[r2SCAN meta-GGA] AgCd2InS4 (space group Cm): formation enthalpy = -0.7 eV atom⁻¹
[r2SCAN meta-GGA] Ba3Pt4In4 (space group Immm): formation enthalpy = -0.8 eV atom⁻¹
[DFT (PBEsol)] PbZrO4 (space group P2/c): formation enthalpy = -2.2 eV atom⁻¹
[HSE06 hybrid DFT] Ti2Si2O7 (space group C2/m): formation enthalpy = -3.0 eV atom⁻¹
[r2SCAN meta-GGA] infinite-layer NdNiO2: formation enthalpy = -2.4 eV atom⁻¹
[r2SCANh] Ca3In2O6 (space group Pmc21): formation enthalpy = -2.6 eV atom⁻¹
[r2SCAN meta-GGA] TaV2C (space group C2/m): formation enthalpy = -0.4 eV atom⁻¹
[r2SCAN meta-GGA] MnZr2Se4 (space group C2/m): formation enthalpy = -1.4 eV atom⁻¹
[r2SCAN meta-GGA] InTe-II: formation enthalpy = -0.4 eV atom⁻¹; vs experiment: InTe (I4/mcm): formation enthalpy = -0.373 eV/atom (298 K)
[r2SCAN+rVV10] Sb3Se4 (space group C2/m): formation enthalpy = -0.2 eV atom⁻¹
[r2SCAN meta-GGA] Hf2FeSi2 (space group C2/m): formation enthalpy = -0.7 eV atom⁻¹
[r2SCAN+U] LiMn2O(PO4)2 (space group Pnma): formation enthalpy = -2.3 eV atom⁻¹
[HSE06 hybrid DFT] double perovskite Ba2LuTaO6: formation enthalpy = -3.3 eV atom⁻¹
[r2SCAN meta-GGA] Nb8Re (space group I4/mmm): formation enthalpy = -0.1 eV atom⁻¹
[r2SCAN+rVV10] La2ScSi2 (space group P4/mbm): formation enthalpy = -0.8 eV atom⁻¹
[PBE0] orthorhombic DyAlO3: formation enthalpy = -3.5 eV atom⁻¹; vs experiment: formation enthalpy = -1794.6 kJ/mol (perovskite, 298 K)